crystal, symmetry, system, method, remark, result
amorphous In-Zn-O with In:Zn = 1:3, -, "In atom (neighbours O at 2.16, 2.18, 2.19, 2.20, 2.24 and 2.45 Å; nearest metal Zn at 2.96 Å; 4.02 Å from the defect) at an O vacancy (charge +1; the missing O was bonded to 1 In and 3 Zn; nearest metals Zn at 1.6 Å, In at 2.1 Å, Zn at 2.1 Å, Zn at 2.5 Å and Zn at 3.1 Å)", LAK on r2SCAN geometries, not checked against measurements; a learned potential made the glass; it may ionize in a larger cell; the isotropic part lacks core polarization; this form is never the stable one in HSE06, Fermi contact term for ¹¹⁵In 85.0 MHz; principal hyperfine parameter Aii of ¹¹⁵In (smallest in magnitude) 84.0 MHz; A_mid(¹¹⁵In) (hyperfine principal value of intermediate magnitude) 85.0 MHz; principal value of A(¹¹⁵In) with the largest magnitude 86.0 MHz
rock-salt lead sulfide, -, Sn_Pb defect, DD-RSH-CAM, -, "nearest-neighbour Sn–S distance, charge state +2 2.59 angstrom; displacement of Sn from the lattice site in charge state +2 0.00 angstrom"
gaseous InH3(NMe3), -, name: trihydrido(trimethylamine)indium, binary-encounter-Bethe (BEB) theory on Hartree-Fock orbitals with an ωB97M-V threshold, not checked against measurements, total electron-impact ionization cross section at 10 eV 0.184 Å²; total electron-impact ionization cross section at 12 eV 1.06 Å²; total electron-impact ionization cross section at 15 eV 2.49 Å²; total electron-impact ionization cross section at 20 eV 5.68 Å²; total electron-impact ionization cross section at 30 eV 10.5 Å²; total electron-impact ionization cross section at 50 eV 14.5 Å²
gas-phase dissociative electron attachment e⁻ + SiPhF2 → SiF2⁻ + Ph, -, -, r2SCAN-D4//ωB97X-D3(BJ), not checked against measurements, thermodynamic threshold (T = 0 K) 1.82 eV
the 180° domain wall on (110) in tetragonal KNbO3, -, at -1% biaxial strain across the polar axis, r2SCAN+rVV10, -, average length of the bonds formed by K within a ferroelectric domain 2.826 angstrom; average length of the bonds formed by Nb within a ferroelectric domain 2.003 angstrom; average bond length of K at the domain wall 2.825 angstrom; average bond length of Nb at the domain wall 2.003 angstrom; mean potassium bond length at the transition state of the moving domain wall 2.826 angstrom; mean niobium bond length at the transition state of the moving domain wall 2.001 angstrom
wurtzite CdSe, P63mc, interstitial F, DD-RSH-CAM, "a lower state may be missing; spin-orbit coupling matters here, and is left out; this method missed its lab check", E(+/-) - E_VBM 0.54 eV; E_CBM - E(+/-) 1.56 eV
clean (110) facet of W, -, "(cyclopentadienyl)tris(dimethylamido)hafnium adsorbed on a full inhibitor layer of benzotriazole (bound by benzotriazole → C6H5N3*; 2.0 per nm²), less one molecule per cell,, 1.48 nm² slab cell, gas phase at 10 Pa", transition-state theory on r2SCAN+rVV10, not checked against measurements; with estimated vibrations, "common logarithm of the fraction of sites occupied by the intact molecule at equilibrium at 250 °C, disregarding reactions 0.0"
Nb2O5 (amorphous), -, one He atom, r2SCAN on r2SCAN+rVV10 geometries, not checked against measurements; a learned potential made the glass, "median permeation barrier over 5 cells (highest point on the lowest-barrier path through the glass, relative to the free gas) 0.58 eV; median of ETS − E_min for diffusion over 5 cells (TS: highest point of the easiest path through the glass, min: lowest-energy site) 0.58 eV"